| compound | symmetry | theory | lightness (L*) | CIELAB a* (+ red, − green) | CIE 1976 b* coordinate | colour coordinate C* (CIELAB) |
|---|---|---|---|---|---|---|
| YRhGe3 | P2/m | r²SCAN | 73 | 0.00 | -1 | 1 |
| tetragonal InGaSn₅ | P4/mmm, No. 123 | r²SCAN | 94 | 0.00 | 0.00 | 1 |
| tetragonal LaHfNbIr₂ | I4̄m2, No. 119 | r²SCAN | 77 | -2 | 9 | 9 |
| NiRh3Se8 | C2/m | r2SCAN+rVV10 | 76 | -1 | 0.00 | 1 |
| tetragonal La₂RhZn₄Ga₃ | P4̄m2, No. 115 | r²SCAN | 80 | 1 | 5 | 5 |
| monoclinic Rh₃IrGe₄ | Pm, No. 6 | r²SCAN | 75 | -2 | 0.00 | 2 |
| tetragonal CaMgPt₂Al | I4̄m2, No. 119 | r²SCAN | 80 | 1 | 10 | 10 |
| rhombohedral Ba₂IrPdGa₆ | R3̄m, No. 166 | r²SCAN | 78 | -2 | 0.00 | 2 |
| TiRh5Al4 | P4/mmm | r²SCAN | 74 | 1 | 3 | 3 |
| tetragonal La₃IrS₂ | I4/mmm, No. 139 | r2SCAN+rVV10 | 63 | -1 | 2 | 2 |
| tetragonal La₂Pd₃PtSi₄ | P4̄m2, No. 115 | r²SCAN | 73 | 3 | 1 | 3 |
| orthorhombic Ti₃Au₂Ga₃ | Immm, No. 71 | r²SCAN | 78 | 1 | 0.00 | 1 |